Computed values

* reaction Ru(hfac)2(CO)2(g) + 7/9 (CH3)3CNH2(g) → Ru(s) + 4 CF3CHO(g) + 13/9 CH3CCH(g) + 7/9 HCN(g) + 2 CO(g), hfac: hexafluoroacetylacetonate: rev-vdW-DF2 (remark: this method missed its lab check, putting depositions too far uphill) reaction energy without zero-point or thermal corrections 9.07 eV, reaction free energy ΔG(T = 200 °C, p_i = 1 bar for each gas) 2.79 eV, reaction free energy ΔG(T = 300 °C, p_i = 1 bar for each gas) 1.62 eV, reaction free energy ΔG(T = 400 °C, p_i = 1 bar for each gas) 0.46 eV
* reaction Al(EtCp)I* → Al(EtCp)* + I* on Al-terminated NiAl(100): r2SCAN+rVV10//rev-vdW-DF2 (remark: this method puts whole depositions too far uphill; an adsorbate's ring lies on the surface, and has nearly left its metal) ΔE_r (each adsorbed species calculated separately) -0.35 eV
* amorphous In-Ga-Zn oxide (In:Ga:Zn = 4:1:1), Zn atom (neighbours O at 1.97, 2.09, 2.12 and 2.21 Å; H at 1.64 Å; nearest metal In at 2.79 Å; 1.64 Å from the defect) at interstitial H (charge -1; as H on metal; nearest metals Zn at 1.6 Å, In at 1.9 Å, Ga at 2.8 Å, In at 2.9 Å and Ga at 3.0 Å): DFT (r2SCAN) (remark: not checked against measurements; a learned potential made the glass; usually not the lowest form at this charge; includes a lasting rearrangement of the glass; without the cell's charged background, about 0.2 eV higher per unit of positive charge; with the core hole its sign may differ) ΔE_B(Zn 1s, initial state) with respect to the pristine-film Zn average 0.60 eV, Zn 1s binding energy shift in the initial-state approximation, relative to the same atom without the defect 0.31 eV
* low-cristobalite SiO2 (101) facet terminated by single silanols at 4.9/nm², C atom (in C12H21O5Ti; bonded to O and 3 C; one of 2 alike) of the adsorbed product of the step O-Ti(C5Me5)(OMe)2* + O3 → O-Ti(OMe)2(C5Me5O3)* (earlier: Ti(C5Me5)(OMe)3 binds at O-H and loses OMe as MeOH), coverage 0.61 × 10¹⁴ cm⁻²: HSE06 ΔSCF on r2SCAN+rVV10 geometries (remark: not checked against measurements; the product may have lower forms) core-level C 1s binding-energy shift (relative to C bonded to 3 C and Ti in gaseous Ti(C5Me5)(OMe)3) 2.40 eV
* Ir(111), with a quarter layer of O in fcc hollows (2×2), band of the antisymmetric deformation of CH3 bonded to C (mixed with the bend of CH bonded to two C and Ru; 2 modes per cell) at the reacting site after the step Ru(EtCp)2 → C14H17Ru* + H* (Ru(EtCp)2 dissociates at a C-H bond of an ethyl's CH3), 1.0 nm² cell: r2SCAN+rVV10 (remark: such values missed their lab check in r2SCAN+rVV10; the product may have lower forms) min. harmonic freq. in the band 1471 cm^-1, maximum harmonic wavenumber among the band's modes 1482 cm^-1
* (0001) face of beta-Si3N4 bearing 6.0 NH2 and 6.0 NH species per square nanometre, surface N atom (bonded to H and Si, and to Sb of the adsorbate; accepting an H bond from N, donating an H bond to N; level with the adsorbate-free surface's top heavy atom) beside the adsorbed product of the step N-H* + SbCl3 → N-SbCl2* + HCl, coverage 0.67 × 10¹⁴ cm⁻²: r2SCAN ΔSCF on r2SCAN+rVV10 geometries (remark: its lab check passed, but had no case like this; the product may have lower forms) initial-state component of the N 1s binding energy shift with respect to the substrate line 1.14 eV
* Ga on Ti's site in amorphous Ti42Si8N50, mean over sites: DFT (r2SCAN) (remark: not checked against measurements; a learned potential made the glass; other atoms move most in some hops; only 2 sites gave a value; sites were chosen for an easy hop of the host's atom) Q − Q_self for the vacancy hop, with Ti as the self-diffusing atom (barrier difference less binding) -0.34 eV
* trigonal V2N (divanadium nitride) [P-31m], In interstitial migration: RPBE on r2SCAN geometries (remark: not checked against measurements) in-plane migration barrier, (001) plane 2.20 eV, upper bound on the migration barrier for three-dimensional diffusion 2.97 eV, solution energy at the highest saddle point, relative to bulk In 9.70 eV
* ZrO2:In (Pca2₁, 6.25% cation-site substitution, 1.56% of O sites vacant for charge balance), +2% biaxial strain relative to the polar phase's (111) plane, lowest-energy orientation for this phase, one Zr30In2O63 SQS cell: r2SCAN+rVV10 (remark: not checked against measurements) energy referenced to the polar Pca21 film 0.0 meV per formula unit
* 2H-phase WSe2 (P63/mmc) with 2.08% S-for-Se substitution (dopant concentration 6.7×10²⁰ cm⁻³), bulk layered compound, periodic impurities in the neutral charge state, lattice vectors from r2SCAN+rVV10 before doping, SOC off: r2SCAN on r2SCAN+rVV10 geometries (remark: not checked against measurements) calculated bandgap of the undoped material 1.136 eV, calculated gap between occupied and unoccupied bands of the doped supercell at the sampled k-points 1.137 eV
* theta-aluminum oxide, Al-vacancy-assisted migration of Al-site Hf, path: the lowest for long-range travel along one line, charge -2: DFT (PBEsol) (remark: a rival form or path lies close; not checked against measurements) minimum eigenvalue of ΔP_ij = P_ij(saddle) − ⟨P_ij(ground state)⟩, averaged over orientations, P being the elastic dipole tensor (positive for expansion) -5.3 eV, middle eigenvalue of ΔP = P_saddle − ⟨P_ground state⟩, with ⟨ ⟩ the average over orientations (positive for lattice expansion) 0.6 eV, highest principal value of the activation elastic dipole tensor (saddle point minus orientation-averaged ground state, positive for expansion) 4.0 eV
* InP (indium phosphide) [F-43m], ordered alloy with Cd substituting for 1 of 8 In atoms, cell formula In7CdP8, SG F-43m, charge 0, shear plane (111), shear direction [11-2], other σ_ij = 0: HSE06 on r2SCAN geometries (remark: on a coarse k-mesh that may miss the band edges) E_g at the highest stress reached in r2SCAN (highest filled to lowest empty state, 0 if the impurity supplies carriers) 0.00 eV
* rhombohedral LaAlO3 [R-3c], Cr on Al's site, in its lowest form at each charge: hybrid DFT (HSE06) (remark: rough, as the host's stress is far from linear; the supercell may bias an open shell's anisotropy; it may have changed its form; not checked against measurements) E_form(ε_biax = -2%) − E_form(ε_biax = 0), (001) plane, q = 0 164 meV
* fluorinated anatase TiO2(101), with 5.2 terminal F and 5.2 bridging F per nm², recoil ejection of O from the surface, PKA: O with 3 O–Ti bonds to the surface, depth from topmost atom: 1.99 Å, E_PKA = 11.64 eV, direction: outward normal, cell: 1.16 nm², temperature: 0 K, one trajectory: r2SCAN molecular dynamics sphere-integrated magnetic moment on the O after 4.6 fs 0.00 Bohr magnetons, sphere-integrated magnetic moment on the O after 9.59 fs 0.00 Bohr magnetons, sphere-integrated magnetic moment on the O after 14.62 fs 0.00 Bohr magnetons, sphere-integrated magnetic moment on the O after 22.68 fs 0.99 Bohr magnetons, sphere-integrated magnetic moment on the O after 32.88 fs 1.23 Bohr magnetons, sphere-integrated magnetic moment on the O after 43.87 fs 1.33 Bohr magnetons
* C on O's site with added H near the interface of amorphous HfO2 on amorphous In3GaZn2O8, 6.4 Å into the amorphous In3GaZn2O8 from interface 2: DFT (r2SCAN) (remark: one site in one model; a metastable level in HSE06; the glass itself may hold the carrier; the passivant doesn't stay bonded at the defect; includes a wider rearrangement of the stack; the same calculation in HSE06 missed its lab check) trap energy E_T − E_V for the +6/+5 transition, with respect to the a-In3GaZn2O8 valence band 0.32 eV
* a-Ga2O3, O atom (bonded to 3 Ga; 3.24 Å from the defect) at an O vacancy holding two H (charge 0; as two H on metals; the missing O was bonded to 3 Ga; nearest metals Ga at 1.9 Å, Ga at 2.2 Å, Ga at 2.6 Å, Ga at 2.7 Å and Ga at 2.9 Å): HSE06 on r2SCAN geometries (remark: such values missed their lab check; a learned potential made the glass) ¹⁷O QCC (C_Q) 5.89 MHz
* AlN (aluminum nitride), nitrogen monovacancy (V_N), defect charge of +3: r2SCAN + T-matrix (remark: not checked against measurements; the defect's scattering is probably a little low; a charged defect's resonance can depend on the cell's size; a lower structure may have been missed; this charge state may not be the stable one) lowest-lying phonon scattering resonance frequency, phase-shift derived, sharp or broad 6.3 THz
* H/Ge(110) at a coverage of one H on every top-layer Ge atom, etch step (*Ge)(*GeH)2GeF + HF(g) → (*GeH)2GeF2 + *GeH (HF breaking the Ge-Ge back bond), periodic slab with a lateral area of 1.36 nm²: HSE06-D3(BJ)//r2SCAN+rVV10 (remark: its k-points omit Γ, so the gap may be too wide) calculated initial thin-slab band gap including surface states 2.47 eV, highest occupied orbital energy of the initial slab on the absolute vacuum scale -5.36 eV, energy of the lowest unoccupied state of the initial slab, referenced to vacuum -2.88 eV, calculated HOMO–LUMO gap of the thin slab at the transition state, including surface states 2.18 eV, calculated thin-slab band gap including surface states with the products adsorbed 2.49 eV
* Ta(NtBu)(NEt2)3 adsorbed on fluorinated bixbyite Y2O3(111), with 3.1 bridging F per nm², non-dissociative adsorption, θ = 0.52 nm⁻²: rev-vdW-DF2//r2SCAN+rVV10 (remark: not checked against measurements; a bond of the surface opens) ΔE_ads (negative means binding) -1.29 eV
* bilayer of GaSe-type GaInS2 (S-Ga-In-S from the bottom) with its upper layer shifted 5/6 of the cell's long diagonal from AbbA AbbA stacking, sites lettered from the bottom, anions in capitals, AbbA BccB is at 1/3: r2SCAN+rVV10 (remark: not checked against measurements) E − E(AbbA BccB) 47.15 meV per unit cell, interlayer distance between facing atomic planes 3.489 Å, out-of-plane potential difference (top minus bottom, in vacuum) -771.5 mV
* diamond (carbon), N on a lattice site neighboring Mg on a lattice site, charge 0, spin 1/2, about Cs symmetry, nucleus: C with 4 C at 1.49 to 1.56 Å and 1 Mg at 2.53 Å, 1.49 Å from the atom with the most spin, mean of 2 alike: hybrid DFT (HSE06) carbon-13 contact hyperfine coupling -17.4 MHz, dipolar part of the ¹³C hyperfine interaction, (A∥ − A_iso)/2 2.18 MHz, Voronoi spin population of the atom 0.005 electrons, atomic s spin population ρ_s (PAW sphere) -0.003 electrons, PAW-sphere p spin population of the atom -0.003 electrons
* W (single atom) / free-standing pristine hexagonal SiO2 bilayer: r2SCAN+rVV10 (remark: this method missed its lab check; the top is a crossing of two electronic states) penetration transition-state energy vs. free atom 1.01 eV
* hydrogen-free a-SiOC containing 9 at.% carbon (Si42C10O64 cell), reaction Si-O + CH3OH → Si-OCH3 + H-O of one molecule with one Si-O bond, single typical site: bond length 1.63 Å, Si under attack with 4 O neighbors, departing O with 2 Si neighbors and a bond angle of 134°: r2SCAN+rVV10 (remark: not checked against measurements; the glass is a bond-switching model) energy of the unreacted molecule adjacent to the bond vs. the isolated molecule and guest-free glass -0.68 eV
* hydrogen-passivated Si(100)-2×1 surface with a single H on every dimer atom, C atom (in C4H9O; bonded to 2 H and 2 C; one of 2 alike) of reacted butanal (turned into C4H9O (with H from the slab, on Si)), coverage 0.85 × 10¹⁴ cm⁻²: PBEsol ΔSCF on r2SCAN+rVV10 geometries (remark: not checked against measurements; other products may be lower) core-level C 1s binding-energy shift (relative to C bonded to 2 H and 2 C in gaseous butanal, a mean over 2 such atoms) -1.83 eV